rhombohedral KNbO3 [R3m] / HISS / theoretical band gap: 4.4 eV
SrSc₂TiO₆ [P3̄m1, no. 164] / PET-OMat-S (machine-learned potential) / volume: 13 Å³/atom
fluorite-type barium bromide [Fm3̄m, no. 225] / HSE06+D3 / theoretical band gap: 5.8 eV
YZrN2 [P4/mmm] / MACE-MPA-0 (machine-learned potential) (remark: without LO-TO splitting) / top optical phonon: 466 cm-1
Pb2CdS3 [Immm], +4.5% biaxial strain in the (001) plane, other dimensions held / PBEsol (remark: doubtful) / mean electronic relative permittivity: 13.63 / long-wavelength refractive index (mean over directions): 3.692
HfCo₂In [Fm3̄m, no. 225] / HSE06 (remark: doubtful) / energy of formation: -0.4 eV/atom
Al2S3 [I41md] / r2SCAN / energy of formation: -1.2 eV/atom; vs measured: Al2S3 (P61): formation enthalpy = -724 kJ/mol (single crystal, 298 K)
LaHfNbO₆ [P3̄1c, no. 163], ε_biax = -0.5% in the (0001) plane / HSE12+SOC / theoretical band gap: 5.9 eV